First-principles data

CoAl (cobalt aluminide) in #198, on the lattice of PtAl | r²SCAN | mean distance to the nearest neighbour: 2.477 Å | mean distance from the Co site to its 7 nearest neighbours: 2.617 Å
α′-Ag3In, +3.6% uniaxial strain along [111], other dimensions held | r²SCAN | mean distance to the nearest neighbour: 2.961 Å | shortest distance from Ag to its first shell of neighbours: 2.961 Å | longest distance from Ag to its first shell of neighbours: 3.033 Å
CaCu2O3 in #59, +1% biaxial strain in the (001) plane, other dimensions held | r²SCAN | mean distance to the nearest neighbour: 1.930 Å | shortest distance from O to its first shell of neighbours: 1.856 Å | longest distance from O to its first shell of neighbours: 2.060 Å
ZrMo3S2Te6 in #156, on the lattice of TiMo3S2Te6 | r²SCAN+rVV10 | mean distance to the nearest neighbour: 2.670 Å | mean distance from the Zr site to its 6 nearest neighbours: 2.871 Å
Mo2Ir in #63, on the lattice of Fe2Ir | PBEsol | mean distance to the nearest neighbour: 2.463 Å | mean distance from the Mo site to its 12 nearest neighbours: 2.527 Å
beta-WB in Cmcm, +2.4% biaxial strain in the (001) plane, other dimensions held | r²SCAN | mean distance to the nearest neighbour: 2.113 Å | shortest distance from W to its first shell of neighbours: 2.354 Å | longest distance from W to its first shell of neighbours: 2.555 Å
Sn4SO7 in #146, on the lattice of Pb4SO7 | PBEsol | mean distance to the nearest neighbour: 2.194 Å | mean distance from the Sn site to its 7 nearest neighbours: 2.352 Å
RaAgSF in #129, +3% uniaxial strain along [001], other dimensions held | HSE06 | mean distance to the nearest neighbour: 2.724 Å | shortest distance from F to its first shell of neighbours: 2.736 Å | longest distance from F to its first shell of neighbours: 3.069 Å
Ni2In in Pnma, +1.5% uniaxial strain along [001], other dimensions held | r²SCAN | mean distance to the nearest neighbour: 2.569 Å | shortest distance from In to its first shell of neighbours: 2.551 Å | longest distance from In to its first shell of neighbours: 3.029 Å
Nb15In in Pm-3m, +1.5% shear strain between [001] and [110] | r²SCAN | mean distance to the nearest neighbour: 2.823 Å | shortest distance from In to its first shell of neighbours: 2.934 Å | longest distance from In to its first shell of neighbours: 3.314 Å
Ta2MoS6, nanosheet | r²SCAN | mean distance to the nearest neighbour: 2.436 Å | height between the outermost atoms: 3.087 Å | lattice constant a: 5.709 Å | mean distance from the Ta site to its 6 nearest neighbours: 2.461 Å
Mn3FePt2 in P4/mmm, on the lattice of Mn3FeNi2 | PBEsol | mean distance to the nearest neighbour: 2.385 Å | mean distance from the Pt site to its 14 nearest neighbours: 2.685 Å